LAK on r2SCAN geometries gives a Zn atom (neighbours O at 1.94, 1.94 and 2.02 Å; nearest metal Zn at 2.72 Å; 1.81 Å from the defect) with the most spin in its sphere at an O vacancy (charge +1; the missing O was bonded to 4 Zn; nearest metals Zn at 1.8 Å, Zn at 2.0 Å, Zn at 2.2 Å, Zn at 2.7 Å and Zn at 3.6 Å) in a-GaZnO (Ga:Zn = 1:5) (remark: not checked against measurements; a learned potential made the glass; the isotropic part lacks core polarization; this form is never the stable one in HSE06) an isotropic HFCC of ⁶⁷Zn of 214 MHz, a zinc-67 principal hyperfine parameter A of smallest magnitude of 202 MHz, an intermediate-magnitude ⁶⁷Zn A-tensor principal component of 205 MHz and a zinc-67 principal hyperfine parameter A of largest magnitude of 235 MHz.
DFT-r2SCAN gives a Zn atom (neighbours O at 1.87, 1.88 and 1.94 Å; nearest metal Ga at 2.68 Å; 2.35 Å from the defect) at an O vacancy (charge +1; the missing O was bonded to 1 In, 1 Ga and 1 Zn; nearest metals Ga at 1.6 Å, Zn at 2.4 Å, In at 3.3 Å, Zn at 3.3 Å and Zn at 3.4 Å) in amorphous InGaZnO4 with a low mass density of 5.24 g cm⁻³ (remark: not checked against measurements; a learned potential made the glass; the isotropic part lacks core polarization; this form is never the stable one in HSE06) an isotropic HFCC of ⁶⁷Zn of 5.2 MHz, a zinc-67 principal hyperfine parameter A of smallest magnitude of 1.1 MHz, an intermediate-magnitude ⁶⁷Zn A-tensor principal component of 2.2 MHz and a zinc-67 principal hyperfine parameter A of largest magnitude of 12.2 MHz.
DFT-r2SCAN predicts that a Zn atom (neighbours O at 1.95, 2.00, 2.02 and 2.10 Å; nearest metal Ga at 2.61 Å; 1.98 Å from the defect) at an O vacancy (charge +1; the missing O was bonded to 1 Ga and 3 Zn; nearest metals Ga at 1.6 Å, Zn at 2.0 Å, Zn at 2.0 Å, Zn at 2.6 Å and Zn at 3.5 Å) in amorphous In-Ga-Zn oxide (In:Ga:Zn = 1:3:6) (remark: not checked against measurements; a learned potential made the glass; the isotropic part lacks core polarization; this form is never the stable one in HSE06) has an isotropic HFCC of ⁶⁷Zn of -9.0 MHz, a zinc-67 principal hyperfine parameter A of smallest magnitude of -7.6 MHz, an intermediate-magnitude ⁶⁷Zn A-tensor principal component of -9.3 MHz and a zinc-67 principal hyperfine parameter A of largest magnitude of -10.1 MHz.
DFT-r2SCAN predicts that a Zn atom (neighbours O at 1.89, 1.90, 2.06, 2.22 and 2.39 Å; nearest metal Ga at 2.75 Å; 2.97 Å from the defect) at interstitial H (charge 0; as H on metal; nearest metals Zn at 1.7 Å, Zn at 1.9 Å, Zn at 2.9 Å, Zn at 3.0 Å and Ga at 3.1 Å) in amorphous Ga-Zn oxide (Ga:Zn = 1:2) (remark: a learned potential made the glass; the isotropic part lacks core polarization; this form is never the stable one in HSE06) has an isotropic HFCC of ⁶⁷Zn of -9.2 MHz, a zinc-67 principal hyperfine parameter A of smallest magnitude of -8.1 MHz, an intermediate-magnitude ⁶⁷Zn A-tensor principal component of -8.7 MHz and a zinc-67 principal hyperfine parameter A of largest magnitude of -10.8 MHz.